Within r2SCAN, Ca1 Ge2 Ni1 (space group Cmcm) is found to have a (ρλ)_max (worst transport axis) of 20.8 ×10⁻¹⁶ Ω m².